First-principles data

| Crystal | Symmetry | System | Functional | Remark | Substitution energy [eV] |
|---|---|---|---|---|---|
| triclinic Ga₇P₂As₃Sb₂ | No. 1 | point defect Be_Ga (site 7 of 7), 1 in every 14 substituted | PBEsol+D3(BJ) | doubtful: it includes the strain energy of another functional's geometry | 0.42 |
| Ti4C2SbP | P-6m2 | Pb substituting for Sb, 1 in 4 | DFT-LDA | doubtful: it includes the strain energy of another functional's geometry | 0.21 |
| tetragonal NbRh₅Si | No. 123 | point defect Ir_Rh (11-fold site), 1 in every 20 substituted | GGA-PBEsol | - | 0.08 |
| cubic NbRu₂Al | No. 225 | point defect Ga_Al, 1 in every 8 substituted | r²SCAN | - | 0.63 |
| monoclinic In₃PAs₂ | No. 6 | point defect Ge_P (site 1 of 2), 1 in every 4 substituted | r²SCAN | - | 1.45 |
| ScCu6Si2 | P4/mmm | Hf substituting for Sc, 1 in 4 | HSE | doubtful: it includes the strain energy of another functional's geometry | 0.36 |
| tetragonal In₄N₂PAs | No. 111 | point defect S_P, 1 in every 4 substituted | r²SCAN | - | -1.16 |
| 2H-BaNiO₃ | - | point defect Se_Ni, 1 in every 6 substituted | r2SCAN+rVV10 | doubtful: it includes the strain energy of another functional's geometry | 1.22 |